Simulation summary

Compound & Symmetry & Theory & Result \\
\hline
ThCrB4 & Pbam & r²SCAN & C11 481 GPa; C12 41.4 GPa; C13 130 GPa; C22 485 GPa; C23 129 GPa; C33 363 GPa \\
Cd4ZnSe5 & R3m & r2SCAN+rVV10 & C11 80.1 GPa; C12 43.3 GPa; C13 40.7 GPa; C33 92.9 GPa; C44 13.5 GPa; C14 -6.5 GPa \\
TiTa3(PO4)6 & P1 & r2SCAN+U & C24 -17.9 GPa; C25 -4.3 GPa; C26 1.2 GPa; C34 0.9 GPa; C35 0.2 GPa; C36 -0.3 GPa \\
Mg-Cu-Sn compound Mg2CuSn & P2_1/m & r²SCAN & C11 109 GPa; C12 47.9 GPa; C13 42.9 GPa; C22 118 GPa; C23 38.4 GPa; C33 69.7 GPa \\
Zr-Rh-Pt-Al compound Zr3RhPt2Al3 & P-62m & r²SCAN & C11 239 GPa; C12 107 GPa; C13 152 GPa; C33 182 GPa; C44 88.4 GPa \\
YAu3Al & P21/m & r²SCAN & C44 39.6 GPa; C55 19.5 GPa; C66 53.6 GPa; C15 -8.8 GPa; C25 8.0 GPa; C35 16.7 GPa \\
La5GaSe4 (lanthanum gallium selenide) & I4/m & r2SCAN+rVV10 & C11 148 GPa; C12 36.9 GPa; C13 19.0 GPa; C33 169 GPa; C44 22.6 GPa; C66 40.4 GPa \\
Cu3Ti2Nb2O12 & C2/m & r²SCAN & C46 0.1 GPa \\
KCu2H3P2O8F2 & C2/m & r²SCAN & C44 22.9 GPa; C55 29.4 GPa; C66 24.9 GPa; C15 19.2 GPa; C25 -0.9 GPa; C35 4.0 GPa \\
La6SiAs2Te3 & C2/m & r2SCAN+rVV10 & C11 144 GPa; C12 20.7 GPa; C13 26.7 GPa; C22 110 GPa; C23 60.8 GPa; C33 103 GPa \\
BaSrZnAs2 (barium strontium zinc arsenide) & Cmc2_1 & r2SCAN+rVV10 & C44 22.7 GPa; C55 34.7 GPa; C66 39.0 GPa \\
Rb2PrCl5 (rubidium praseodymium chloride) & Pnma & r2SCAN+rVV10 & C11 29.3 GPa; C12 16.8 GPa; C13 11.1 GPa; C22 48.4 GPa; C23 20.0 GPa; C33 33.4 GPa \\